DFT results

[HSE06] Zn2CuMgSe4 in I-42m, (100) face, 14.0 Å thick layer: DOS within ~0.2 eV of E_F = 0.306 states/eV per atom
[r2SCAN+rVV10] BiSnCu in F-43m, neutral Bi antisite on the Cu site, 24-atom cell, μ_i = μ_i(pure element): formation energy = 1.59 eV
[MACE-MPA-0+D3(BJ) (machine-learned potential)] Ga2SeS in R3m, two-dimensional (2D) nanosheet, 3-layer stack: energy of cleavage = 0.33 J m⁻²
[r2SCAN] NbNiSn in P63/mmc, neutral Sn-on-Nb antisite, 36-atom cell: DOS within ~0.4 eV of E_F = 0.680 states/eV per atom
[PBEsol] Fe3PtNi2 in P4/mmm, (110) surface, 3.6 Å film: work function = 4.86 eV
[r2SCAN] Al3Cu2RhZr3 in P-62m: lattice parameter a = 6.554 Å, unit-cell edge length c = 4.061 Å, density ρ = 6.426 g/cm^3, mean nearest-neighbour (NN) spacing = 2.604 Å, mean interatomic distance between zirconium and its 15 nearest neighbouring atoms = 3.080 Å
[r2SCAN+SOC] LaZnRhGe2 in I-4m2: DOS within ~0.2 eV of E_F = 0.495 states/eV per atom
[PET-MAD-S 1.6 (machine-learned potential)] Al6CuNi3Ru2 in P4mm, neutral Cu antisite on the Al site (site 1 of 6), 48-atom cell, μ_i = μ_i(pure element): formation energy = 2.66 eV
[SevenNet-l3i5 (machine-learned potential)] TiBaN2 in P4/nmm, neutral H at an interstitial site, 32-atom cell, μ_i = μ_i(pure element): formation energy = 0.22 eV
[HSE06] stannite-type SnZnCu2S4, Ca-on-Sn substitution, 1 of 4 replaced: calculated largest eigenvalue gap in the neighborhood of the Fermi level = 1.203 eV, calculated E_LUMO − E_HOMO = 0.000 eV
[HSE06] Pt5Se4 in P2_1/c: calculated electronic band gap = 0.00 eV
[SevenNet-l3i5 (machine-learned potential)] BaRhBiO6 in P312: ΔE_f = -1.26 eV/atom